DFT results

crystal & symmetry & system & theory & remark & result & expt. \\
\hline
tetragonal Fe7 Ga1 & I4/mmm, no. 139 & -1.5% biaxial strain parallel to (110) & AM05 & - & density of states within about 0.2 eV of the Fermi level 0.736 states/eV per atom; spin polarisation near the Fermi level -25.47 %; largest spin moment on one atom 2.412 μB & - \\
cubic Ba3 N1 Pt1 & Pm-3m, no. 221 & - & HISS & - & density of states within about 0.2 eV of the Fermi level 0.420 states/eV per atom & - \\
Li2H6PtO6 & P-3 & -1.5% biaxial strain in the (0001) plane & rVV10 & without LO-TO splitting & highest zone-center phonon frequency 3405 cm⁻¹ & - \\
orthorhombic Al1 Cu1 Ni1 & Cmcm, no. 63 & - & LDA & - & formation energy -0.44 eV per atom & - \\
monoclinic Bi1 O8 Sb3 & C2, no. 5 & +3% biaxial strain parallel to (001) & GGA-PBEsol & without LO-TO splitting & highest zone-center phonon frequency 718 cm⁻¹ & - \\
monoclinic Al4 As3 Ga2 N3 & Cm, no. 8 & [100] axis strained uniaxially by -0.8% & PET-MAD-S 1.6 (machine-learned potential) & - & volume 16.0 Å³ per atom & - \\
hexagonal Ge2 Si3 & P6$_3$/mmc, no. 194 & - & r²SCAN & - & volume 18.5 Å³ per atom & - \\
HfAg5 & P-62m & - & PET-OMAD-S (machine-learned potential) & - & shear modulus (Hill average) 40.55 GPa; Young's modulus (Hill average) 109.6 GPa; elastic constant C11 193.9 GPa; elastic constant C12 104.1 GPa; elastic constant C13 77.39 GPa; elastic constant C33 202.8 GPa & - \\
rhombohedral Al3 In1 P1 Sb3 & R3m, no. 160 & - & MS0 & - & volume 28.7 Å³ per atom & - \\
cubic Ag1 Cu1 Sn1 Ti1 & F-43m, no. 216 & - & SCAN & - & formation energy 0.03 eV per atom & - \\
tetragonal Cd1 Mg1 Sb4 Si2 & I-4, no. 82 & - & GGA-PBEsol & - & elastic constant C33 61.72 GPa; elastic constant C44 29.29 GPa; highest zone-centre vibration of the computed cell 333.4 cm⁻¹; Poisson's ratio (Hill average) 0.308; longitudinal speed of sound in a polycrystal 4.048 km/s; transverse speed of sound in a polycrystal 2.131 km/s & - \\
monoclinic B2 Mg1 S3 Se1 & Cm, no. 8 & +2.25% biaxial strain parallel to (100), zero out-of-plane strain & LDA & - & energy relative to the unstrained cell 6.552 meV/atom; mean in-plane stress, positive in tension 2.745 GPa & - \\
trigonal Li1 Se2 Zr1 & P-3m1, no. 164 & [0001] axis strained uniaxially by -1.5% & HSEsol & without LO-TO splitting & highest zone-center phonon frequency 354 cm⁻¹ & - \\
cubic Au1 N1 Ti3 & Pm-3m, no. 221 & +2% biaxial strain parallel to (001) & r²SCAN & - & density of states within about 0.2 eV of the Fermi level 0.596 states/eV per atom; spin polarisation near the Fermi level 45.51 %; largest spin moment on one atom 0.310 μB; energy relative to the unstrained cell 7.652 meV/atom; mean in-plane stress, positive in tension 5.665 GPa & - \\
tetragonal Cd1 Ni4 Pd2 Zn5 & I4/mmm, no. 139 & - & GGA-PBEsol & - & density of states within about 0.4 eV of the Fermi level 0.362 states/eV per atom; shear modulus (Hill average) 56.71 GPa; Young's modulus (Hill average) 152.4 GPa; highest zone-centre vibration of the computed cell 242.7 cm⁻¹; energy of mixing from PdNi2Zn3 and PdNi2Cd3 in the P4/mmm structure 21.00 meV/atom; Poisson's ratio (Hill average) 0.344 & - \\
SiCN2 & Pmn21 & - & MS0 & - & volume 8.9 Å³ per atom & - \\
orthorhombic Ag1 As1 Cs2 & Cmcm, no. 63 & +4.5% biaxial strain parallel to (001) & HISS+SOC & - & calculated smallest direct gap 1.801 eV & - \\
rhombohedral O6 Pb3 Si1 & R-3, no. 148 & - & MACE-MPA-0 (machine-learned potential) & - & shear modulus (Hill average) 42.87 GPa; Young's modulus (Hill average) 115.8 GPa; elastic constant C11 178.8 GPa; elastic constant C12 94.92 GPa; elastic constant C13 97.36 GPa; elastic constant C33 241.4 GPa & - \\
cubic Al5 Cu1 O8 & F-43m, no. 216 & - & RPA@r2SCAN & - & formation energy -3.01 eV per atom & - \\
β-PbO & Pbcm, no. 57 & - & HSE06 & doubtful: it includes the strain energy of another functional's geometry & formation energy -1.02 eV per atom & formation enthalpy -218.1 kJ/mol (massicot, 298.15 K) \\
hexagonal Ba1 O3 Pd1 & P6$_3$mc, no. 186 & - & PBEsol+DMFT & - & largest lasting moment of a d shell in the paramagnet 0.039 μB; largest instantaneous moment of a d shell 1.109 μB & - \\
monoclinic Bi1 Cl2 Sb1 Te2 & Pm, no. 6 & - & rVV10 & - & volume 32.6 Å³ per atom & - \\
tetragonal Cd4 Mg1 Te5 & I-4m2, no. 119 & - & LDA & - & formation energy -0.46 eV per atom & - \\
Cd5SeTe4 & R3m & - & r²SCAN & without LO-TO splitting & highest zone-center phonon frequency 183 cm⁻¹ & - \\